Calculated properties

Task: estimate the DFT (PBE) result for a freestanding sheet of SnSSe.
Answer: mean in-plane stiffness (2D Young's modulus) 59.85 N/m

Task: estimate the DFT (PBEsol) result for a freestanding sheet of ZrSnP2Cl2.
Answer: mean in-plane stiffness (2D Young's modulus) 31.91 N/m

Task: estimate the PET-OMAD-S (machine-learned potential) result for a sheet of TiSeTe.
Answer: mean in-plane stiffness (2D Young's modulus) 44.27 N/m

Task: estimate the PET-OMat-S (machine-learned potential) result for a sheet of InGaSe2.
Answer: mean in-plane stiffness (2D Young's modulus) 49.73 N/m

Q: What does SevenNet-l3i5+D3(BJ) (machine-learned potential) give for a sheet of CdZnCl4?
A: The mean in-plane stiffness (2D Young's modulus) is 29.10 N/m.

Task: estimate the DFT (PBEsol) result for a freestanding sheet of ScSnSbS4.
Answer: mean in-plane stiffness (2D Young's modulus) 94.11 N/m

Task: estimate the DFT (PBEsol) result for a freestanding sheet of molybdenum diselenide.
Answer: mean in-plane stiffness (2D Young's modulus) 113.6 N/m

Task: estimate the PET-MAD-S 1.6 (machine-learned potential) result for a freestanding sheet of WSeTe.
Answer: mean in-plane stiffness (2D Young's modulus) 80.31 N/m

Task: estimate the PW91 result for a sheet of Sb2Te3.
Answer: mean in-plane stiffness (2D Young's modulus) 55.55 N/m

Task: estimate the PBE+D3(BJ) result for a freestanding sheet of ordered GaSe0.5S0.5.
Answer: mean in-plane stiffness (2D Young's modulus) 69.72 N/m

Q: What does DFT (PBEsol) give for a freestanding sheet of cobalt bromide (remark: doubtful: the k-mesh, or the interpolation on it, may be too coarse)?
A: The mean in-plane stiffness (2D Young's modulus) is 19.53 N/m.

Q: What does DFT (PBE) give for a sheet of WS2?
A: The mean in-plane stiffness (2D Young's modulus) is 138.9 N/m.